With DFT (r2SCAN), we obtain for trigonal BaInSn (space group P3m1) a states at Fermi level with spin-orbit coupling of 0.42 per eV per atom.
With r²SCAN+U, we obtain for FeGaF6 (space group R-3) an electrons per atom (filled shells, Fe 3d) of 5.5, a band centre from the valence band top (filled shells, Fe 3d) of -4.98 eV, an electrons per atom (filled shells, Ga 4s) of 0.4, a band centre from the valence band top (filled shells, Ga 4s) of -5.79 eV, an electrons per atom (filled shells, Ga 4p) of 0.5 and a band centre from the valence band top (filled shells, Ga 4p) of -3.47 eV.
With DFT (r2SCAN), we obtain for MgIr4ZnGa2 (space group P4/mmm) a shear modulus of 110 GPa, a Young's modulus of 284 GPa, a Poisson ratio of 0.29, a density of 15 g/cm³, a hydrostatic bulk modulus of 225 GPa and a universal anisotropy index of 0.06.
Calculations on tetragonal TiCr2B2 (space group I4/mmm) with DFT (r2SCAN) yield a mean interband ε2 from 800 to 2500 nm of 40.
With r²SCAN+U, we obtain for triclinic NaFe3V3O12 (space group P1) an elastic constant (C24) of 2.3 GPa, an elastic constant (C25) of 1.6 GPa, an elastic constant (C26) of 0.3 GPa, an elastic constant (C34) of 2.6 GPa, an elastic constant (C35) of 2.7 GPa and an elastic constant (C36) of -1.0 GPa.
With r²SCAN+rVV10 shifted to the HSE06 gap, we obtain for orthorhombic Rb2AuNbS4 (space group Fddd) a computed onset above band gap of 0.22 eV, an onset of direct absorption at 10 per μm of 3.07 eV, a direct absorption at 589 nm of 0.00 per μm and an efficiency of an ideal solar cell 0.5 μm thick by direct absorption of 10.0 %.
With DFT (r2SCAN), we obtain for orthorhombic Mo3B (space group Cmcm) a field gradient Vzz (B) of 0.33 ×10²¹ V/m², a field gradient's asymmetry (B) of 0.21, a quadrupole coupling size (B) of 0.321 MHz and a highest NQR line (B) of 0.162 MHz.
Calculations on tetragonal Sc2ZrRh5B2 (space group P4/mbm) with DFT (r2SCAN) yield a colour CIELAB (L*) of 73, a colour CIELAB (a*) of 1, a colour CIELAB (b*) of 0.00 and a colour CIELAB (C*) of 1.